| Compound | Space group | System | Functional | Result |
|---|---|---|---|---|
| ZnPd2Cu | Fm-3m, No. 225 | +1.6% biaxial strain in the (110) plane, other dimensions held | PBEsol | lowest optical phonon at the zone centre (negative if imaginary) 146.0 cm⁻¹ |
| AuCuAl2O4 | P-6m2, No. 187 | - | r2SCAN | lowest optical phonon at the zone centre (negative if imaginary) 72.94 cm⁻¹; mean lattice thermal conductivity at 300 K 34.19 W/(m K); lattice thermal conductivity across the c axis at 300 K 38.53 W/(m K); lattice thermal conductivity along the c axis at 300 K 25.52 W/(m K); mean lattice thermal conductivity at 300 K with a single isotope of each element 34.42 W/(m K) |
| MgGa2SiN4 | I-42m, No. 121 | - | r2SCAN+D3(BJ)-ATM | lowest optical phonon at the zone centre (negative if imaginary) 213.2 cm⁻¹; mean electronic relative permittivity 4.766; long-wavelength refractive index (mean over directions) 2.183; birefringence (extraordinary less ordinary index) 0.017 |
| ScSbSeTe2 | C2/m, No. 12 | - | r2SCAN+D3(BJ) | lowest optical phonon at the zone centre (negative if imaginary) 40.45 cm⁻¹ |
| BaGeN2 | P4/nmm | - | HISS | lowest optical phonon at the zone centre (negative if imaginary) 72.90 cm⁻¹ |
| Zr2Al | I4/mcm, No. 140 | +4.5% uniaxial strain along [100] | EAM (force field) | lowest optical phonon at the zone centre (negative if imaginary) 44.48 cm⁻¹ |
| LaAu2Ga2 | I4/mmm | - | HSE06 | lowest optical phonon at the zone centre (negative if imaginary) 23.75 cm⁻¹ |
| LaTi2Zn | P4mm | - | PET-OMat-S (machine-learned potential) | lowest optical phonon at the zone centre (negative if imaginary) 82.97 cm⁻¹ |
| Zr3Ti6CN2 | C2/m, No. 12 | +1.6% biaxial strain in the (001) plane | PET-MAD-S 1.6 (machine-learned potential) | lowest optical phonon at the zone centre (negative if imaginary) 129.5 cm⁻¹ |
| BeGaAlTe4 | I-4 | - | HISS+SOC | lowest optical phonon at the zone centre (negative if imaginary) 75.24 cm⁻¹ |
| ordered InP0.4As0.6 | I-4m2, No. 119 | - | MACE-MPA-0 (machine-learned potential) | lowest optical phonon at the zone centre (negative if imaginary) 46.41 cm⁻¹ |
| Zr3TiN | Pm-3m, No. 221 | - | HSE06 | lowest optical phonon at the zone centre (negative if imaginary) 135.0 cm⁻¹ |
| Ca2HgF6 | Immm | - | LDA | lowest optical phonon at the zone centre (negative if imaginary) 101.3 cm⁻¹ |
| Zr2B | R3m | - | PBEsol | lowest optical phonon at the zone centre (negative if imaginary) 33.98 cm⁻¹ |
| Mg2CuAlSe4 | I-42m, No. 121 | - | HSE06 | lowest optical phonon at the zone centre (negative if imaginary) 66.88 cm⁻¹ |
| Ti5MoCo4 | P4/mmm, No. 123 | - | r2SCAN | lowest optical phonon at the zone centre (negative if imaginary) 60.95 cm⁻¹ |
| ordered Al0.6Ga0.4As | R3m, No. 160 | - | GFN1-xTB (tight binding) | lowest optical phonon at the zone centre (negative if imaginary) 34.87 cm⁻¹ |
| YIrAl2 | Cmcm, No. 63 | - | HSE06 | lowest optical phonon at the zone centre (negative if imaginary) 100.5 cm⁻¹ |
| In2Al2P3Bi | Amm2 | - | PBEsol | lowest optical phonon at the zone centre (negative if imaginary) 32.75 cm⁻¹; mean lattice thermal conductivity at 300 K 9.031 W/(m K); mean lattice thermal conductivity at 300 K with a single isotope of each element 9.038 W/(m K) |
| Sn2ZrS3Se3 | P3m1 | at 1 GPa | r2SCAN+rVV10 | lowest optical phonon at the zone centre (negative if imaginary) 24.13 cm⁻¹ |
| HfTaS3Se | P3m1 | - | r2SCAN+rVV10 | lowest optical phonon at the zone centre (negative if imaginary) 24.42 cm⁻¹ |
| CaTi2Au3 | P4/mmm, No. 123 | - | SevenNet-0 (machine-learned potential) | lowest optical phonon at the zone centre (negative if imaginary) 34.76 cm⁻¹ |
| TaNb2Rh3 | P4/mmm, No. 123 | - | SG4 | lowest optical phonon at the zone centre (negative if imaginary) 82.01 cm⁻¹ |
| Hf5Hg | P4/mmm, No. 123 | - | MACE-MPA-0 (machine-learned potential) | lowest optical phonon at the zone centre (negative if imaginary) 47.27 cm⁻¹ |
| Zr2Cd3 | P4/nmm | - | PBEsol | lowest optical phonon at the zone centre (negative if imaginary) 40.95 cm⁻¹ |
| Co2RhNi3Mg6 | Immm, No. 71 | -2% biaxial strain in the (001) plane | r2SCAN | lowest optical phonon at the zone centre (negative if imaginary) 88.14 cm⁻¹ |
| CuC2N3 | Cmcm | +2% biaxial strain in the (001) plane | rVV10 | lowest optical phonon at the zone centre (negative if imaginary) 15.70 cm⁻¹ |
| RbAgC2 | P4/mmm, No. 123 | - | AM05 | lowest optical phonon at the zone centre (negative if imaginary) 41.33 cm⁻¹; mean electronic relative permittivity 3.212; long-wavelength refractive index (mean over directions) 1.792; birefringence (extraordinary less ordinary index) 0.490 |
| HfTiSe2Te2 | P-3m1 | - | HSE06+D3(BJ) | lowest optical phonon at the zone centre (negative if imaginary) 36.49 cm⁻¹ |
| Li5Ni | P-62m, No. 189 | on the lattice of Li5Pd | PBEsol | lowest optical phonon at the zone centre (negative if imaginary) 115.7 cm⁻¹ |
| C15 GdNi2 | - | - | PBEsol | lowest optical phonon at the zone centre (negative if imaginary) 112.9 cm⁻¹ |
| Mg2Hg2ZnSe5 | R3m, No. 160 | - | r2SCAN | lowest optical phonon at the zone centre (negative if imaginary) 17.95 cm⁻¹ |